DFT results

According to r2SCAN+rVV10, one Ne atom in glassy Al2O3 (bottleneck in one glass model, ring made of 5 Al and 5 O atoms, centred 1.81 Å from the nearest unperturbed host atom, closest guest–host contact Ne–Al at 2.17 Å, transition-state structure) (remark: a learned potential made the glass; bonds of the glass change) has a Ne Bader charge of -0.08 e, a maximum displacement d_max of any glass atom of 0.74 Å and an E_strain (glass) of 1.34 eV.
At the r2SCAN+rVV10 level, one Ne atom in hydrogenated amorphous SiCN with 39 atomic percent hydrogen (simulated as Si36N22C28H54) (transition-state geometry, one cell's bottleneck, ring composition 13 Si, 10 C, 3 N, center 2 Å from the nearest unperturbed host atom, shortest guest–host distance 2.12 Å (Ne–H)) (remark: the glass is a bond-switching model) shows a Ne Bader charge of -0.03 e, a maximum displacement d_max of any glass atom of 0.48 Å and an E_strain (glass) of 0.07 eV.
According to r2SCAN+rVV10, one Ne atom in hydrogenated amorphous silicon carbide (SiC:H) with 42% H (modelled as Si40C44H60) (at one cell's bottleneck, centred 1.71 Å from the nearest atom of the undisturbed glass, closest contact Ne to H 1.93 Å, at the transition state) (remark: the glass is a bond-switching model) has a Ne Bader charge of -0.04 e, a maximum displacement d_max of any glass atom of 0.25 Å and an E_strain (glass) of 0.13 eV.
According to r2SCAN+rVV10, one Ne atom in glassy ZrO2 (at the transition state in the bottleneck of one simulation cell, within a ring of 5 Zr and 5 O, centered 1.61 Å from the nearest atom of the unperturbed glass, shortest contact Ne···O 2.12 Å) (remark: a learned potential made the glass; bonds of the glass change) has a Ne Bader charge of -0.06 e, a maximum displacement d_max of any glass atom of 0.81 Å and an E_strain (glass) of 1.57 eV.